Computed values

When H_C in C in Fd3̄m (charge +1, H relaxed off the site, no free-carrier scattering) is calculated with HSE06 (partly with r2SCAN force constants) + T-matrix and Boltzmann transport (remark: the same calculation in r2SCAN missed its lab check on dopants that give free carriers; from a small supercell, whose images affect the defect strongly), the lattice thermal conductivity κL (300 K, 1e17 defects/cm³) is 2600 W/mK, the lattice thermal conductivity at room temperature for a defect concentration of 1 × 10¹⁸ cm⁻³ is 2460 W/mK, the κph (T = 300 K, n_def = 1 × 10¹⁹ cm⁻³) is 1740 W/mK, the phonon thermal conductivity at room temperature and a defect density of 1 × 10²⁰ cm⁻³ is 732 W/mK and the phonon thermal conductivity at room temperature and a defect density of 1 × 10²¹ cm⁻³ is 260 W/mK.
When the gas-phase ion-pair formation e⁻ + SiF3(SH) → SiF3⁺ + SH⁻ + e⁻ is calculated with ωB97M-V//ωB97X-D3(BJ) (remark: not checked against measurements), the thermodynamic threshold energy at 0 K is 10.94 eV.
When gaseous AlCl(NH3) (name: amminechloroaluminium) is calculated with binary-encounter-Bethe (BEB) theory on Hartree-Fock orbitals with an ωB97M-V threshold (remark: not checked against measurements), the peak total electron-impact ionisation cross-section is 10.1 Å² and the electron energy E_max at peak ionization cross section is 60 eV.
We ran rev-vdW-DF2 on Si-terminated PtSi(011) bearing a SiF adlayer (axes b < a < c) (1.58 nm² cell) (remark: not checked against measurements; the surface itself rearranges) and found that its mean formation energy per adsorbate at 10.8 per nm², referenced to HF(g), SiH₄(g) and H₂(g) is -1.38 eV.